Simulation summary

| formula | space group | case | theory | remark | base-10 logarithm of the point-defect diffusivity (cm²/s) at 300 °C for migration within the basal plane |
|---|---|---|---|---|---|
| Al5W | P6322 | interstitial Al | RPBE + transition-state theory with r2SCAN vibrations | the same calculation in r2SCAN missed its lab check on diffusion in compounds | -3.3 |